harmonic transition-state theory on rev-vdW-DF2 run on reaction MoCp(CO)2(NO)* → MoCp(CO)2* + NO* on Mo(110) precovered with 1.7 (Cp) per nm², lateral cell area: 1.75 nm² (remark: this method missed its lab check on clean surfaces' barriers; an adsorbed state may be short-lived; it may split as it lands; the barrier may be too high, as the path starts above the reactants' lowest state; may be too fast, as any rise to the separated fragments isn't counted) finished: log10 of the forward rate constant in s⁻¹ (200 °C) = 5.9, log10 of the forward rate constant in s⁻¹ (300 °C) = 7.2, log10 of the forward rate constant in s⁻¹ (400 °C) = 8.0
harmonic transition-state theory on rev-vdW-DF2 run on dissociation of adsorbed PF2 into PF* and F* on Si-terminated Mo3Si(110) (remark: this method missed its lab check on barriers) finished: log10 of the forward rate constant in s⁻¹ (200 °C) = 9.6, log10 of the forward rate constant in s⁻¹ (300 °C) = 10.1, log10 of the forward rate constant in s⁻¹ (400 °C) = 10.5, log10 of the backward rate constant in s⁻¹ (300 °C, per site at unit coverages) = 3.9
harmonic transition-state theory on rev-vdW-DF2 run on elementary step *Al(C2H5)(acac) → *Al(C2H5) + *acac on the Al/Co termination of CoAl(110), acac: acetylacetonate (remark: this method missed its lab check on barriers; the program warned about an electronic state; the saddle has no imaginary mode on a rigid slab; DFT didn't follow the whole path) finished: log10 of the forward rate constant in s⁻¹ (200 °C) = 5.0, log10 of the forward rate constant in s⁻¹ (300 °C) = 6.5, log10 of the forward rate constant in s⁻¹ (400 °C) = 7.6
harmonic transition-state theory on rev-vdW-DF2 run on the reaction Ru(C2H4)Cl(CO)3* → RuCl(CO)3* + C2H4* on Ru(0001) (remark: this method missed its lab check on barriers; a ligand is bound by another atom than usual; only an estimate, as no saddle converged) finished: log10 of the forward rate constant in s⁻¹ (200 °C) = 5.3, log10 of the forward rate constant in s⁻¹ (300 °C) = 6.9, log10 of the forward rate constant in s⁻¹ (400 °C) = 8.0
harmonic transition-state theory on r2SCAN+rVV10//rev-vdW-DF2 run on the reaction IrCl(CO)3* + AlCl3* → Ir(CO)3* + AlCl4* on Al/Ir-terminated IrAl(110) (remark: the same calculation in rev-vdW-DF2 missed its lab check on barriers; only an estimate, as no saddle converged; further bonds break past the saddle) finished: log10 of the forward rate constant in s⁻¹ (200 °C, per site at unit coverages) = 10.2, log10 of the forward rate constant in s⁻¹ (300 °C, per site at unit coverages) = 10.7, log10 of the forward rate constant in s⁻¹ (400 °C, per site at unit coverages) = 11.0, log10 of the backward rate constant in s⁻¹ (300 °C, per site at unit coverages) = 9.8
harmonic transition-state theory on optB88-vdW//rev-vdW-DF2 run on decomposition of surface-bound Al(CH3O)(CH3)2 to surface-bound Al(CH3)2 and CH3O on aluminum-terminated Al3Ta(110) (remark: the same calculation in rev-vdW-DF2 missed its lab check on barriers) finished: log10 of the forward rate constant in s⁻¹ (200 °C) = 4.2, log10 of the forward rate constant in s⁻¹ (300 °C) = 5.7, log10 of the forward rate constant in s⁻¹ (400 °C) = 6.7, log10 of the backward rate constant in s⁻¹ (300 °C, per site at unit coverages) = 9.9, log10 of the reaction probability per collision from the gas (300 °C) = 0.0
harmonic transition-state theory on r2SCAN+rVV10//rev-vdW-DF2 run on the reaction Al(N(CH3)2)3I* → Al(N(CH3)2)3* + I* on Al-terminated θ-CuAl2(001) (remark: the same calculation in rev-vdW-DF2 missed its lab check on barriers) finished: log10 of the forward rate constant in s⁻¹ (200 °C) = 3.8, log10 of the forward rate constant in s⁻¹ (300 °C) = 5.5, log10 of the forward rate constant in s⁻¹ (400 °C) = 6.7, log10 of the backward rate constant in s⁻¹ (300 °C, per site at unit coverages) = 3.7
harmonic transition-state theory on optB88-vdW//rev-vdW-DF2 run on reaction Ir(CH2CHCHCH2)(Cp)* → Ir(CH2CHCHCH2)* + (Cp)* on Ir(111) (remark: the same calculation in rev-vdW-DF2 missed its lab check on barriers; the saddle is mainly another motion than the bond's breaking) finished: log10 of the forward rate constant in s⁻¹ (200 °C) = 4.8, log10 of the forward rate constant in s⁻¹ (300 °C) = 6.2, log10 of the forward rate constant in s⁻¹ (400 °C) = 7.2, log10 of the backward rate constant in s⁻¹ (300 °C, per site at unit coverages) = -18.8, log10 of the reaction probability per collision from the gas (300 °C) = -2.6
harmonic transition-state theory on rev-vdW-DF2 run on the reaction CH3C(CH)C(CH2)CH2* → CH3C(C)C(CH2)CH2* + H* on Al-terminated RuAl(100) (remark: this method missed its lab check on barriers) finished: log10 of the forward rate constant in s⁻¹ (200 °C) = -1.4, log10 of the forward rate constant in s⁻¹ (300 °C) = 1.1, log10 of the forward rate constant in s⁻¹ (400 °C) = 2.8, log10 of the backward rate constant in s⁻¹ (300 °C, per site at unit coverages) = 8.1
harmonic transition-state theory on r2SCAN+rVV10//rev-vdW-DF2 run on reaction Cu(hfac)* → Cu(CF3C(O)CC(CF3)O)* + H* on Cu(111), hfac: hexafluoroacetylacetonate (remark: the same calculation in rev-vdW-DF2 missed its lab check on barriers) finished: log10 of the forward rate constant in s⁻¹ (200 °C) = -9.5, log10 of the forward rate constant in s⁻¹ (300 °C) = -5.5, log10 of the forward rate constant in s⁻¹ (400 °C) = -2.6, log10 of the backward rate constant in s⁻¹ (300 °C, per site at unit coverages) = -1.8
harmonic transition-state theory on optB88-vdW//rev-vdW-DF2 run on dissociation of CHCHCHCH* into CHCHCCH* and H* on Si-terminated hexagonal MoSi2(10-11) (remark: the same calculation in rev-vdW-DF2 missed its lab check on barriers) finished: log10 of the forward rate constant in s⁻¹ (200 °C) = 5.3, log10 of the forward rate constant in s⁻¹ (300 °C) = 6.7, log10 of the forward rate constant in s⁻¹ (400 °C) = 7.8, log10 of the backward rate constant in s⁻¹ (300 °C, per site at unit coverages) = 2.9
harmonic transition-state theory on optB88-vdW//rev-vdW-DF2 run on bond-breaking step that turns adsorbed CH3N(CH)CH2CH2N(CH3)CH3 into adsorbed CH3N(C)CH2CH2N(CH3)CH3 plus hydrogen adatom on Al/Ni-terminated NiAl(110) (remark: the same calculation in rev-vdW-DF2 missed its lab check on barriers) finished: log10 of the forward rate constant in s⁻¹ (200 °C) = 5.6, log10 of the forward rate constant in s⁻¹ (300 °C) = 7.1, log10 of the forward rate constant in s⁻¹ (400 °C) = 8.2, log10 of the backward rate constant in s⁻¹ (300 °C, per site at unit coverages) = 5.6
harmonic transition-state theory on optB88-vdW//rev-vdW-DF2 run on the reaction CCHCHCHCCHCHC* → CCHCHCHC* + CHCHC* on Rh(111) precovered with 4.0 N per nm², 1.01 nm² cell (remark: the same calculation in rev-vdW-DF2 missed its lab check on clean surfaces' barriers; the layer rearranges into a higher form than its reference, and a lower one may exist) finished: log10 of the forward rate constant in s⁻¹ (200 °C) = 1.3, log10 of the forward rate constant in s⁻¹ (300 °C) = 3.5, log10 of the forward rate constant in s⁻¹ (400 °C) = 5.1, log10 of the backward rate constant in s⁻¹ (300 °C, per site at unit coverages) = 2.9
harmonic transition-state theory on rev-vdW-DF2 run on SiClCH3* → CH3* + SiCl* over the Si-terminated (011) facet of RhSi (MnP-type structure, b < a < c) (remark: this method missed its lab check on barriers) finished: log10 of the forward rate constant in s⁻¹ (200 °C) = 3.2, log10 of the forward rate constant in s⁻¹ (300 °C) = 4.9, log10 of the forward rate constant in s⁻¹ (400 °C) = 6.2, log10 of the backward rate constant in s⁻¹ (300 °C, per site at unit coverages) = 5.2
harmonic transition-state theory on RPBE//rev-vdW-DF2 run on dissociation step *Ti(C6H6)(NH2) → *Ti(C6H6) + *NH2 on the (100) facet of TiN terminated by both N and Ti finished: log10 of the forward rate constant in s⁻¹ (200 °C) = -1.6, log10 of the forward rate constant in s⁻¹ (300 °C) = 0.9, log10 of the forward rate constant in s⁻¹ (400 °C) = 2.7, log10 of the backward rate constant in s⁻¹ (300 °C, per site at unit coverages) = 9.1
harmonic transition-state theory on rev-vdW-DF2 run on the reaction TaH2* + H* → TaH* + H2* on Si-terminated TaSi2(10-12) (remark: this method missed its lab check on barriers; the surface itself rearranges) finished: log10 of the forward rate constant in s⁻¹ (200 °C, per site at unit coverages) = 2.2, log10 of the forward rate constant in s⁻¹ (300 °C, per site at unit coverages) = 4.3, log10 of the forward rate constant in s⁻¹ (400 °C, per site at unit coverages) = 5.8, log10 of the backward rate constant in s⁻¹ (300 °C, per site at unit coverages) = 8.1
harmonic transition-state theory on rev-vdW-DF2 run on Mo(NH)* decomposition to MoN* + H* over Mo/N-terminated β-Mo2N(001) (remark: this method missed its lab check on barriers; the program warned about an electronic state) finished: log10 of the forward rate constant in s⁻¹ (200 °C) = 4.5, log10 of the forward rate constant in s⁻¹ (300 °C) = 6.0, log10 of the forward rate constant in s⁻¹ (400 °C) = 7.0
harmonic transition-state theory on r2SCAN+rVV10//rev-vdW-DF2 run on reaction Al(CH3CH(CH2)CH3)3Cl* + Ti(N(CH3)2)2Cl* → Ti(CH3CH(CH2)CH3)(N(CH3)2)2Cl* + Al(CH3CH(CH2)CH3)2Cl* on Al-terminated Al3Ti(110) (remark: the same calculation in rev-vdW-DF2 missed its lab check on barriers; only an estimate, as no saddle converged) finished: log10 of the forward rate constant in s⁻¹ (200 °C, per site at unit coverages) = -5.8, log10 of the forward rate constant in s⁻¹ (300 °C, per site at unit coverages) = -2.9, log10 of the forward rate constant in s⁻¹ (400 °C, per site at unit coverages) = -0.9, log10 of the backward rate constant in s⁻¹ (300 °C, per site at unit coverages) = -1.2
harmonic transition-state theory on optB88-vdW//rev-vdW-DF2 run on surface step cyclo[CH(SiI)CHCHCHCH]* → (Cp)* + SiI* on the Si-terminated C54-TiSi2(111) surface (remark: the same calculation in rev-vdW-DF2 missed its lab check on barriers) finished: log10 of the forward rate constant in s⁻¹ (200 °C) = 6.1, log10 of the forward rate constant in s⁻¹ (300 °C) = 7.3, log10 of the forward rate constant in s⁻¹ (400 °C) = 8.1
harmonic transition-state theory on rev-vdW-DF2 run on dissociation of adsorbed cyclo[C(CH2CH3)(SiI)CHCHCHCH] into adsorbed EtCp and SiI on the Si-terminated IrSi(011) surface (lattice parameters b < a < c) (remark: this method missed its lab check on barriers) finished: log10 of the forward rate constant in s⁻¹ (200 °C) = 3.0, log10 of the forward rate constant in s⁻¹ (300 °C) = 4.8, log10 of the forward rate constant in s⁻¹ (400 °C) = 6.0
harmonic transition-state theory on rev-vdW-DF2 run on dissociation step *SiH3SiHSiH3 → *SiH3SiH + *SiH3 on the (100) facet of CoSi terminated by both Co and Si (remark: this method missed its lab check on barriers) finished: log10 of the forward rate constant in s⁻¹ (200 °C) = 2.8, log10 of the forward rate constant in s⁻¹ (300 °C) = 4.6, log10 of the forward rate constant in s⁻¹ (400 °C) = 5.8, log10 of the backward rate constant in s⁻¹ (300 °C, per site at unit coverages) = 8.3
harmonic transition-state theory on optB88-vdW//rev-vdW-DF2 run on bond scission of adsorbed CH2CH that gives C2H2* and H* on nickel (111) (remark: the same calculation in rev-vdW-DF2 missed its lab check on barriers) finished: log10 of the forward rate constant in s⁻¹ (200 °C) = 10.0, log10 of the forward rate constant in s⁻¹ (300 °C) = 10.5, log10 of the forward rate constant in s⁻¹ (400 °C) = 10.8, log10 of the backward rate constant in s⁻¹ (300 °C, per site at unit coverages) = 4.7
harmonic transition-state theory on r2SCAN+rVV10//rev-vdW-DF2 run on bond scission of adsorbed CHCOH that gives CHCO* and H* on cobalt (0001) (remark: the same calculation in rev-vdW-DF2 missed its lab check on barriers) finished: log10 of the forward rate constant in s⁻¹ (200 °C) = 4.6, log10 of the forward rate constant in s⁻¹ (300 °C) = 6.1, log10 of the forward rate constant in s⁻¹ (400 °C) = 7.2, log10 of the backward rate constant in s⁻¹ (300 °C, per site at unit coverages) = 2.3, log10 of the reaction probability per collision from the gas (300 °C) = 0.0
harmonic transition-state theory on RPBE//rev-vdW-DF2 run on Al(N(CH3)2)2Br* → Al(N(CH3)2)2* + Br* on the Al/Sc-terminated Al3Sc(111) surface finished: log10 of the forward rate constant in s⁻¹ (200 °C) = 12.4, log10 of the forward rate constant in s⁻¹ (300 °C) = 12.7, log10 of the forward rate constant in s⁻¹ (400 °C) = 12.9, log10 of the backward rate constant in s⁻¹ (300 °C, per site at unit coverages) = 7.7, log10 of the reaction probability per collision from the gas (300 °C) = -2.6